First-principles data

With PBEsol, we obtain for CaK2H3F in Immm (-1% isotropic strain within the (001) plane) an E_strain of 1.061 meV per atom and an average in-plane stress (σxx + σyy)/2 (tensile > 0) of -0.751 GPa.